DFT results

Crystal	Symmetry	Case	Theory	Remark	Result
hexagonal Sc<sub>3</sub>ZnO	P6<sub>3</sub>/m	carbon-for-oxygen substitution, site fraction 1/6	DFT-r2SCAN	-	cell parameter a 6.153 Å; lattice parameter c 5.192 Å; mean distance between the dopant and its 6 nearest neighbours 2.195 Å; change in cell volume per atom 1.767 %
triclinic Pb<sub>3</sub>CdSSe<sub>3</sub>	P1	gallium-for-cadmium substitution, site fraction 1/4	DFT-r2SCAN	doubtful: the cells may differ in a second way, such as a distortion that only some of them made, so their differences needn't come from the stated change	cell parameter a 4.310 Å; lattice parameter b 7.281 Å; lattice parameter c 7.373 Å; change in cell volume per atom 1.139 %
KAuCl2	C2/m	-	DFT-PBEsol	-	cell parameter a 8.676 Å; lattice parameter b 4.921 Å; lattice parameter c 7.527 Å; mass density 3.388 g/cc; mean nearest-neighbor separation 2.473 Å; β (conventional cell) 110.5 deg
kagome-staircase Ni<sub>3</sub>V<sub>2</sub>O<sub>8</sub>	-	ruthenium-for-vanadium substitution, site fraction 1/4	DFT-HSE06	-	cell parameter a 5.926 Å; lattice parameter b 11.43 Å; lattice parameter c 8.264 Å; mean distance between the dopant and its 4 nearest neighbours 1.820 Å; change in cell volume per atom 0.756 %
Ta2NbMoCo2	Fmm2	-	DFT-r2SCAN	-	cell parameter a 4.920 Å; lattice parameter b 8.660 Å; lattice parameter c 8.427 Å; mass density 12.37 g/cc; mean nearest-neighbor separation 2.541 Å; average distance between Mo and its 15 nearest neighbours 2.950 Å
cubic Pt<sub>7</sub>Cu	Fm-3m	lead-for-platinum substitution (next to 2 Cu and 10 Pt), 3.57% Pb-doped	DFT-r2SCAN	-	cell parameter a 7.846 Å; mean distance between the dopant and its 12 nearest neighbours 2.815 Å; change in cell volume per atom 1.492 %
orthorhombic SnPbS<sub>2</sub>	Pmmm	antimony-for-sulfur substitution (next to 2 Pb and 4 Sn), site fraction 1/12	DFT-PBEsol	-	cell parameter a 4.121 Å; lattice parameter b 5.816 Å; lattice parameter c 12.50 Å; mean distance between the dopant and its 6 nearest neighbours 2.999 Å; change in cell volume per atom 1.645 %
orthorhombic Ba<sub>2</sub>CuGa<sub>7</sub>	Cmm2	cadmium-for-gallium substitution (site 2 of 5), site fraction 1/21	DFT-r2SCAN	-	cell parameter a 6.337 Å; lattice parameter b 6.360 Å; lattice parameter c 10.94 Å; mean distance between the dopant and its 5 nearest neighbours 2.802 Å; change in cell volume per atom 1.014 %
monoclinic Ga<sub>8</sub>PAs<sub>6</sub>Sb	Pm	bismuth-for-arsenic substitution (site 6 of 6), site fraction 1/12	DFT-r2SCAN	-	cell parameter a 7.039 Å; lattice parameter b 4.060 Å; lattice parameter c 13.44 Å; mean distance between the dopant and its 4 nearest neighbours 2.640 Å; change in cell volume per atom 2.175 %
tetragonal Li<sub>2</sub>MgGeTe<sub>4</sub>	I-4	-	DFT-HSE06	-	cell parameter a 6.441 Å; lattice parameter c 12.08 Å
monoclinic ZrSe<sub>3</sub>	P2<sub>1</sub>/m	aluminum-for-selenium substitution (site 2 of 3), site fraction 1/24	r2SCAN+D3(BJ)	-	cell parameter a 5.288 Å; lattice parameter b 3.759 Å; lattice parameter c 9.363 Å; mean dopant–nearest-neighbour distance 2.353 Å; change in cell volume per atom -3.136 %
tetragonal Mo<sub>2</sub>RhCo	P4/mmm	-	DFT-r2SCAN	-	cell parameter a 3.780 Å; lattice parameter c 3.813 Å
Ba2BiTaO6	R-3	As substituting for Ta, 1 in 4	DFT-r2SCAN	-	cell parameter a 6.041 Å; lattice parameter c 14.67 Å; mean distance between the dopant and its 6 nearest neighbours 1.890 Å; change in cell volume per atom -2.044 %
orthorhombic La<sub>2</sub>Ir<sub>3</sub>RhSi<sub>4</sub>	C222	indium-for-silicon substitution (next to 4 Ir and 1 Si), site fraction 1/12	DFT-r2SCAN	-	cell parameter a 5.868 Å; lattice parameter b 5.869 Å; lattice parameter c 10.47 Å; mean distance between the dopant and its 5 nearest neighbours 2.654 Å; change in cell volume per atom 2.092 %
In4TeS3	Pm	Se substituting for Te, 1 in 4	DFT-r2SCAN	-	cell parameter a 4.886 Å; lattice parameter b 4.064 Å; lattice parameter c 10.85 Å; mean distance between the dopant and its 3 nearest neighbours 2.663 Å; change in cell volume per atom -1.387 %
AlB2-type MoB<sub>2</sub>	-	niobium-for-molybdenum substitution, 5.56% Nb-doped	DFT-r2SCAN	-	cell parameter a 3.026 Å; lattice parameter c 3.328 Å; mean distance between the dopant and its 12 nearest neighbours 2.429 Å; change in cell volume per atom 0.467 %
monoclinic Y<sub>2</sub>AuZn<sub>5</sub>	P2<sub>1</sub>/m	-	DFT-PBEsol	-	cell parameter a 4.161 Å; lattice parameter b 8.860 Å; lattice parameter c 8.223 Å
SrAuBi	F-43m	-	DFT-r2SCAN	-	cell parameter a 7.140 Å
rhombohedral Pt<sub>2</sub>Ag<sub>3</sub>	R-3m	copper-for-silver substitution (next to 6 Ag and 6 Pt), site fraction 1/21	DFT-r2SCAN	-	cell parameter a 2.802 Å; lattice parameter c 35.40 Å; mean distance between the dopant and its 12 nearest neighbours 2.790 Å; change in cell volume per atom -0.831 %
tetragonal HfZrIr<sub>4</sub>Zn<sub>2</sub>	P4/mmm	titanium-for-zirconium substitution, site fraction 1/4	DFT-r2SCAN	-	cell parameter a 4.427 Å; lattice parameter c 6.256 Å; mean distance between the dopant and its 8 nearest neighbours 2.651 Å; change in cell volume per atom -1.280 %
zircon ScVO<sub>4</sub>	-	arsenic-for-vanadium substitution, site fraction 1/8	DFT-HSE06	-	cell parameter a 6.769 Å; lattice parameter c 6.100 Å; mean distance between the dopant and its 4 nearest neighbours 1.678 Å; change in cell volume per atom -0.154 %
monoclinic HfSnPtSe<sub>6</sub>	Cm	-	HSE06+D3	-	cell parameter a 14.35 Å; lattice parameter b 3.744 Å; lattice parameter c 8.611 Å; mass density 7.247 g/cc; mean nearest-neighbor separation 2.572 Å; β (conventional cell) 106.8 deg
cubic Ti<sub>2</sub>FeIr	Fm-3m	-	DFT-PBEsol	-	cell parameter a 6.032 Å
zinc-blende GaAs	F-43m	Re substituting for Ga, 1 in 16	DFT-r2SCAN	-	cell parameter a 5.669 Å; mean distance between the dopant and its 4 nearest neighbours 2.396 Å; change in cell volume per atom -0.035 %